Computed values

| crystal | case | functional | remark | result |
|---|---|---|---|---|
| GaN(10-10) (clean surface) | Ru atom (bonded to 9 C, and to Ga of the surface) of intact adsorbed RuCp2, adsorbate coverage of 1.01 per nm² | PBEsol ΔSCF on r2SCAN+rVV10 geometries | its lab check passed, but had no case like this; partly dissociated, with a bond stretched by over 18%; its calibration, in a metal, may not carry over; less sure for a transition metal in a compound | binding energy Eb of the ruthenium 3d5/2 level with respect to the vacuum level of the surface without adsorbates (calibrated to one measured line) 285.32 eV |
| In-Ga-Zn oxide (amorphous, 1:2:1 metal atomic ratio) | In atom (bonded to 5 O; to 6 O without the defect; 2.50 Å from the defect) at an O vacancy with two H 2.2 and 4.7 Å away (charge +2; as one H on metal and a hydroxyl; the missing O was bonded to 2 In, 1 Ga and 1 Zn; the metals nearest to the vacant site are Zn at 2.0 Å, Ga at 2.1 Å, In at 2.5 Å, In at 2.9 Å and Ga at 3.2 Å) | r2SCAN meta-GGA | such values missed their lab check, which had only other elements; a learned potential made the glass | C_Q(¹¹⁵In) -423 MHz; EFG tensor asymmetry 0.38 |